S vacancy near the interface of amorphous HfO₂ on one-layer MoS₂, distance 1.5 Å from interface 1 into the MoS₂ monolayer, site bonded to 3 Mo atoms by TASK (remark: one site in one model; the same calculation in HSE06 missed its lab check) -> trap energy above the valence band of 1L MoS₂, +1/0 transition 0.19 eV